romarchite (tin monoxide), complex formed by a vacant tin site and an yttrium substitutional on tin (VSn–YSn), charge -1, atom: Y with 5 O at 2.18 to 2.28 Å, part of the defect | PBEsol ΔSCF on r2SCAN geometries (remark: such values missed their lab check, which had only other elements; less sure, as charge may have moved towards the hole) | core-level Y 3d binding-energy shift (relative to Y on Sn's site at charge +1) -0.69 eV
α-alumina, complex formed by an yttrium substitutional on aluminum and a silicon substitutional on aluminum (YAl–SiAl), charge -1, atom: Y with 6 O at 2.15 to 2.22 Å and 1 Si at 2.61 Å, part of the defect | r2SCAN ΔSCF (remark: such values missed their lab check, which had only other elements) | core-level Y 3d binding-energy shift (relative to Y on Al's site at charge 0) -2.30 eV | initial-state part of the Y 3d shift (relative to Y on Al's site at charge 0) -1.98 eV | final-state (screening) part of the Y 3d shift (relative to Y on Al's site at charge 0) -0.32 eV
alpha-calcium fluoride, complex formed by a vacant calcium site and an yttrium substitutional on calcium (VCa–YCa), charge -1, atom: Y with 8 F at 2.18 to 2.32 Å, part of the defect | r2SCAN ΔSCF (remark: such values missed their lab check, which had only other elements) | core-level Y 3d binding-energy shift (relative to Y on Ca's site at charge +1) -1.09 eV | initial-state part of the Y 3d shift (relative to Y on Ca's site at charge +1) -1.09 eV | final-state (screening) part of the Y 3d shift (relative to Y on Ca's site at charge +1) 0.00 eV
wurtzite AlN [P63mc], O on N's site next to Y on Al's site, charge +1, atom: Y with 4 N at 2.14 to 2.87 Å and 1 O at 2.19 Å, part of the defect | HSE06 ΔSCF on r2SCAN geometries (remark: such values missed their lab check, which had only other elements) | core-level Y 3d binding-energy shift (relative to Y on Al's site at charge 0) 1.12 eV
α-quartz germanium dioxide, complex formed by interstitial hydrogen and an yttrium substitutional on germanium (H_{i}–Y_{Ge}), charge 0, atom: Y with 4 O at 2.07 to 2.30 Å, part of the defect | r2SCAN ΔSCF (remark: such values missed their lab check, which had only other elements) | core-level Y 3d binding-energy shift (relative to Y on Ge's site at charge -1) 1.24 eV | initial-state part of the Y 3d shift (relative to Y on Ge's site at charge -1) 1.23 eV | final-state (screening) part of the Y 3d shift (relative to Y on Ge's site at charge -1) 0.01 eV
ZrSiO4 [I41/amd], Y on Zr's site next to interstitial H, charge 0, atom: Y with 8 O at 2.20 to 2.52 Å, part of the defect | PBEsol ΔSCF on r2SCAN geometries (remark: such values missed their lab check, which had only other elements) | core-level Y 3d binding-energy shift (relative to Y on Zr's site at charge -1) 0.46 eV
HfZrO4 (HZO) [#7], complex formed by an yttrium substitutional on hafnium and a titanium substitutional on hafnium (YHf–TiHf), polar orthorhombic phase, Hf and Zr in alternate (001) planes, charge -1, atom: Y with 7 O at 2.15 to 2.36 Å, part of the defect | r2SCAN ΔSCF (remark: such values missed their lab check, which had only other elements) | core-level Y 3d binding-energy shift (relative to Y on Hf's site at charge -1) 0.12 eV | initial-state part of the Y 3d shift (relative to Y on Hf's site at charge -1) 0.14 eV | final-state (screening) part of the Y 3d shift (relative to Y on Hf's site at charge -1) -0.02 eV